Calculations on Mg2Sn3O8 in C2/m, No. 12 (at 300 K) with r2SCAN meta-GGA yield a lattice thermal conductivity within one 100 nm grain (a) of 3.6 W/(m K), a lattice thermal conductivity within one 100 nm grain (b) of 7.5 W/(m K) and a lattice thermal conductivity within one 100 nm grain (c) of 9.0 W/(m K).
With r2SCAN+U, we obtain for Li2CoW2O8 in P-1, No. 2 (at 300 K) a lattice thermal conductivity within one 100 nm grain (a) of 4.0 W/(m K), a lattice thermal conductivity within one 100 nm grain (b) of 3.5 W/(m K) and a lattice thermal conductivity within one 100 nm grain (c) of 3.4 W/(m K).